1. In8P5As3 (space group Cm, No. 8): LDA (remark: doubtful: it includes the strain energy of another functional's geometry) E_form -0.21 eV/atom
2. Zr2TiPt2NiGe3 (space group Imm2, No. 44): TM (remark: doubtful: it includes the strain energy of another functional's geometry) E_form -0.85 eV/atom